crystal & space group & case & functional & remark & result \\
\hline
tetragonal CdGa$_2$GeN$_4$ & I-4 & Ag incorporated on the Cd sublattice, (001)-oriented, in-plane biaxial strain of +1.5%, 1 of 4 sites doped & DFT-PBEsol & doubtful & net spin moment of the cell 0.333 μB; largest spin moment on one atom 0.077 μB \\
rhombohedral CdCl$_6$Ge & R3 & - & PBE+D3(BJ) & without LO-TO splitting & highest zone-center phonon 295 cm-1 \\
CoCu$_2$ & - & thin (0001)-oriented layer, approx. thickness: 13 Å, orientation: {111} (parent cubic basis), substitution: Ag for outermost Cu & DFT (LDA) & - & magnetic moment 0.5 μB/atom \\
monoclinic zirconium triselenide & P2$_1$/m & 2D form, 2L & DFT (r2SCAN) & - & theoretical smallest direct gap 0.606 eV \\
orthorhombic STe$_2$Zn$_3$ & C222 & - & DFT (LDA) & - & theoretical band gap 1.0 eV \\
(100)-oriented orthorhombic As$_3$Ga$_2$In surface & Imm2 & 6.1 Å thick film & HSE06@PBE & - & theoretical smallest direct gap 1.314 eV \\
orthorhombic MgO$_6$Sn$_5$ & Pmm2 & - & SevenNet-l3i5+D3(BJ) (machine-learned potential) & without LO-TO splitting & highest zone-center phonon 556 cm-1 \\
(001)-oriented orthorhombic tantalum hemicarbide surface & Pbcn & 5.4 Å thick film & WC & - & density of states within about 0.2 eV of the Fermi level 0.837 states/eV per atom \\